First-principles data

Within DFT-HSE06, TlYO₃ (R3c) is found to have an enthalpy of formation of -2.11 eV per atom. Within DFT-r2SCAN, Hf₁₅VO₃₂ (P1) is found to have an enthalpy of formation of -3.69 eV per atom. Within DFT-r2SCAN, PrCoC2 (Cc) is found to have an enthalpy of formation of -0.28 eV per atom. Within DFT-HSE06, CaTi₂SnO₆ (Pmn2₁) is found to have an enthalpy of formation of -2.75 eV per atom. Zr₃NbC₂N₂ (R3̄m) was studied in DFT-r2SCAN, where its enthalpy of formation equals -1.41 eV per atom. Y₆GaS₅ (C2/m) was studied in r2SCAN+rVV10, where its enthalpy of formation equals -2.08 eV per atom. Within DFT-r2SCAN, Hf₅Ge₂Sb₂ (Cmce) is found to have an enthalpy of formation of -0.69 eV per atom. ScGeTe₃ (P2₁/m) was studied in r2SCAN+rVV10, where its enthalpy of formation equals -0.68 eV per atom. Ra2SiS4 (Pnma) was studied in DFT-r2SCAN, where its enthalpy of formation equals -1.84 eV per atom. Within DFT-r2SCAN, Cs₄MgCl₆ (R3̄c) is found to have an enthalpy of formation of -2.26 eV per atom. Within DFT-r2SCAN, MgPt₂Ga₂ (P3̄m1) is found to have an enthalpy of formation of -0.74 eV per atom. Within DFT-r2SCAN, Y₂Zr₂N₃ (R3̄m) is found to have an enthalpy of formation of -1.67 eV per atom. Dy₃Hg₅In (P6₃/mcm) was studied in DFT-r2SCAN, where its enthalpy of formation equals -0.52 eV per atom. Within DFT-r2SCAN, Sr₂NiSi (Cmcm) is found to have an enthalpy of formation of -0.26 eV per atom. sodium hafnate (Na₂HfO₃) (C2/m) was studied in DFT-r2SCAN, where its enthalpy of formation equals -2.85 eV per atom. Within DFT-r2SCAN, calcium strontium orthosilicate (SrCaSiO₄) (Pnma) is found to have an enthalpy of formation of -3.31 eV per atom.